DFT results

SrIn (P63/mmc) / r2SCAN / Debye temperature derived from elastic moduli: 173.2 K
ordered Mg0.5Cd0.5Te (P4/mmm) / LDA / Debye temperature derived from elastic moduli: 233.7 K
Ta-Mo compound TaMo6 (R-3m) / PET-MAD-S 1.6 (machine-learned potential) / Debye temperature derived from elastic moduli: 379.8 K
SrAsP2 (P-1), in the BaAsP2 lattice / r2SCAN / Debye temperature derived from elastic moduli: 248.1 K